Calculated properties

compound & system & method & remark & result \\
\hline
alpha-Al$_{2}$O$_{3}$ & Mg–Mg complex (Mg$_{Al}$–Mg$_{Al}$), charge +1, spin 3/2, about C1 symmetry, nucleus: O with 4 Al at 1.87 to 2.14 Å, 2.46 Å from the atom with the most spin & DD-PBE0 on HSE06 geometries & the ground state is unsure & isotropic ¹⁷O hyperfine coupling a -9.65 MHz; axial ¹⁷O hyperfine coupling b (A∥ = a + 2b) -9.47 MHz; quadrupole coupling eQVzz/h of ¹⁷O -1.45 MHz; net spin on the atom (in its Voronoi cell) 0.193 electrons \\
monoclinic HfO$_{2}$ & C–Lu complex (C$_{O}$–Lu$_{Hf}$), charge 0, spin 1/2, on the O site with 3 Hf at a mean 2.08 Å, about C1 symmetry, nucleus: O with 3 Hf at 2.05 to 2.09 Å, 2.76 Å from the atom with the most spin & DD-PBE0 on HSE06 geometries & - & isotropic ¹⁷O hyperfine coupling a -12.3 MHz; axial ¹⁷O hyperfine coupling b (A∥ = a + 2b) -4.58 MHz; quadrupole coupling eQVzz/h of ¹⁷O -0.89 MHz; net spin on the atom (in its Voronoi cell) 0.029 electrons \\
m-O$_{2}$Zr & substitutional Pb impurity at the Zr site (Pb$_{Zr}$), charge -1, spin 1/2, about C1 symmetry, nucleus: O with 3 Zr at 2.13 to 2.21 Å and 1 Pb at 2.31 Å, 2.31 Å from the atom with the most spin & HSE & this charge is never the stable one & isotropic ¹⁷O hyperfine coupling a -72.1 MHz; axial ¹⁷O hyperfine coupling b (A∥ = a + 2b) -16.7 MHz; quadrupole coupling eQVzz/h of ¹⁷O -1.26 MHz; field-gradient asymmetry η 0.29; net spin on the atom (in its Voronoi cell) 0.107 electrons; net s spin on the atom (in its PAW sphere) 0.009 electrons \\